Cs2BaSn2Te4 (space group C2/m), neutral Ba self-interstitial, 27-atom cell, from the pure elements / DFT (r2SCAN) / formation enthalpy: -0.6 eV
Ga3AlN2P2 (space group P3m1), C incorporated on the N sublattice (next to 1 Al and 3 Ga), 1 in 8 / DFT (r2SCAN) / lattice parameter a: 3.497 angstrom / c: 11.67 angstrom / average distance from the dopant site to its 4 nearest neighbors: 2.016 angstrom / relative variation of the volume per atom: -0.484 %
RbNa2Bi (010) surface (space group Pmmn), 10.8 Å film / PET-OMat-S (machine-learned potential) / specific surface energy: 0.2 J/m^2
Sc3Cu (space group Immm), neutral Sc vacancy (14-fold site), 36-atom cell / DFT (r2SCAN) / average DOS within approximately ±0.4 eV of the Fermi level: 1.131 states/eV per atom
Hf3V3Nb2Co4 (space group I4/mmm) / DFT (r2SCAN) (remark: doubtful: it relaxed to a cell whose proportions differ from the given one's by over 8%) / magnetic moment: 0.6 μB/atom
ordered Ba0.8Ca0.2F2 (space group I4/m) / DFT (r2SCAN) / computed bandgap energy: 7.3 eV
Ta5Ru3 (110) surface (space group P4/mmm), 9.0 Å film / DFT (r2SCAN) / average DOS within approximately ±0.2 eV of the Fermi level: 0.802 states/eV per atom
ZnSn4 (010) surface (space group Ccce), 11.8 Å film / hybrid DFT (HSE06) / computed bandgap energy: 0.0 eV